{"formula": "Sb diffusion along the (10-12)[1-210] symmetric tilt grain boundary in hcp Ru", "xc": "RPBE", "remark": "the same calculation in r2SCAN missed its lab check", "segregation energy from its most stable site in bulk Ru (negative if bound) [eV]": -0.38}